According to r2SCAN, Au3CsGa2 (Pnma) has a magnetic moment of 0.0 μB per atom.
According to r2SCAN+rVV10, niobium triselenide (P2_1/m) has a G of 29 GPa and a Young's modulus of 73 GPa.
At the r2SCAN level, the Ge4Ir3 (111) surface (Pnma) shows an E_surf of 1.3 J/m².
According to r2SCAN, the NbO5Ti2 (001) surface (C2/m) has a work function φ of 4.1 eV.
At the PBEsol level, C3Mo2Zr2 (C2/m) shows a density of 7.58 g cm⁻³, a decomposition energy (negative if stable) of -10 meV per atom and a DOS at the Fermi level of 0.48 per eV per atom.
According to r2SCAN, CeCuP2Zn (P3m1) has a G of 43 GPa and a Young's modulus of 110 GPa.
According to band alignment in G0W0 (on r2SCAN's bands), the praseodymium stannate pyrochlore (211) surface (atoms: as cut) (remark: 4f levels left out) has a G0W0 ionization potential of 6.72 eV and a depth of the G0W0 quasiparticle conduction band edge below the vacuum level of 1.73 eV.
At the r2SCAN+rVV10 level, the CdNd2Sb4 (111) surface (P-4m2) shows an E_surf of 0.9 J/m².
At the r2SCAN level, CoDy2Si2 (C2/m) shows a compression modulus of 101 GPa.
According to HSE06+D3, Cu2HgS2SnTe2 (C2) has a magnetic moment of 0.0 μB per atom.
At the r2SCAN+rVV10 level, Be2F8PbTl2 (R-3m) shows a density of 6.97 g cm⁻³, a decomposition energy (negative if stable) of -3 meV per atom and a cohesive energy of 4.58 eV per atom.
At the r2SCAN level, the (011) surface of AgTa3O8 (Ibam) (remark: about 1.1 eV less on a face of like energy) shows an E_vac − E_CBM (semilocal DFT) of 4.75 eV and an ionization potential (semilocal DFT) of 7.25 eV.
According to r2SCAN, the Al2AuNb (102) surface (P4/mmm) has an E_surf of 1.1 J/m².
According to r2SCAN+rVV10, magnesium niobate (P4_2/mnm) (no spin) has a density of 4.99 g cm⁻³ and a cohesive energy of 6.61 eV per atom. As measured, MgNb2O6 (magnocolumbite, Pbcn) has a density of 4.99 g/cm³.
At the r2SCAN level, the CGe3Nb5 (0001) surface (P6_3/mcm) shows a work function φ of 3.7 eV.
At the r2SCAN level, VMoO3 (R3c) shows a largest local moment of 1.53 Bohr magnetons and a μ_0M_s of 0.00 T.